{"formula": "Cl4 Na1 Zr1", "sg": "No. 2", "xc": "HSE06+D3", "enthalpy of formation [eV/atom]": -2.00}
{"formula": "Ag2 Cl1 Cs2", "sg": "No. 123", "xc": "r2SCAN+rVV10", "enthalpy of formation [eV/atom]": -0.81}
{"formula": "Li2HgGeSe4", "sg": "Pmn21", "xc": "DFT (r2SCAN)", "enthalpy of formation [eV/atom]": -0.77}
{"formula": "CaMgZnN2", "sg": "P3m1", "xc": "DFT (r2SCAN)", "enthalpy of formation [eV/atom]": -0.79}
{"formula": "disilver selenide (Ag2Se)", "sg": "No. 63", "xc": "hybrid DFT (HSE06)", "enthalpy of formation [eV/atom]": -0.17, "experiment": "Ag2Se (α (naumannite), P212121): formation enthalpy -42.73 kJ/mol (solid-state EMF cell)"}
{"formula": "Ba1 Ga2 In2", "sg": "No. 139", "xc": "DFT-PBEsol", "enthalpy of formation [eV/atom]": -0.44}
{"formula": "Hg1 In1 Mg4", "sg": "No. 47", "xc": "DFT (r2SCAN)", "enthalpy of formation [eV/atom]": -0.12}
{"formula": "Cu1 Fe3 O6", "sg": "No. 12", "xc": "r2SCAN+U", "enthalpy of formation [eV/atom]": -1.27}
{"formula": "Ag2 P2 Th1", "sg": "No. 164", "xc": "DFT (r2SCAN)", "enthalpy of formation [eV/atom]": -0.77}
{"formula": "ZrO(OH)2·6H2O", "sg": "No. 10", "xc": "r2SCAN+rVV10", "enthalpy of formation [eV/atom]": -1.35}
{"formula": "Ba2 Nb1 O6 Pb1", "sg": "No. 225", "xc": "DFT (r2SCAN)", "enthalpy of formation [eV/atom]": -2.60}
{"formula": "As1 Li3 P2 Sn3", "sg": "No. 157", "xc": "DFT (r2SCAN)", "enthalpy of formation [eV/atom]": -0.36}
{"formula": "Li2Rh3Bi3", "sg": "P63/mcm", "xc": "DFT-PBE", "enthalpy of formation [eV/atom]": -0.26}
{"formula": "H2 Mg2 Pd1", "sg": "No. 139", "xc": "DFT-PBEsol", "enthalpy of formation [eV/atom]": -0.31}
{"formula": "Ba2 Hg1 Pd1", "sg": "No. 225", "xc": "DFT (r2SCAN)", "enthalpy of formation [eV/atom]": -0.49}
{"formula": "Al3 B8 Nb1", "sg": "No. 191", "xc": "DFT-PBEsol", "enthalpy of formation [eV/atom]": -0.20}
{"formula": "NaWO3", "sg": "Pm-3m", "xc": "r2SCAN+rVV10", "enthalpy of formation [eV/atom]": -2.32}
{"formula": "Cd1 Rb1 Se4 V1", "sg": "No. 82", "xc": "r2SCAN+rVV10", "enthalpy of formation [eV/atom]": -0.88}
{"formula": "Pd1 Se2 Te3", "sg": "No. 164", "xc": "DFT (LDA)", "enthalpy of formation [eV/atom]": -0.21}
{"formula": "Au1 Bi1 O3", "sg": "No. 2", "xc": "r2SCAN+D4", "enthalpy of formation [eV/atom]": -0.70}
{"formula": "F3 Li1 Sr1", "sg": "No. 221", "xc": "DFT (r2SCAN)", "enthalpy of formation [eV/atom]": -3.77}
{"formula": "YbHgSn", "sg": "P63mc", "xc": "DFT (r2SCAN)", "enthalpy of formation [eV/atom]": -0.58}
{"formula": "Cu3 Lu5 Ni1 Y1", "sg": "No. 99", "xc": "DFT-PBEsol", "enthalpy of formation [eV/atom]": -0.23}
{"formula": "EuS2", "sg": "P21/c", "xc": "DFT (r2SCAN)", "enthalpy of formation [eV/atom]": -1.67}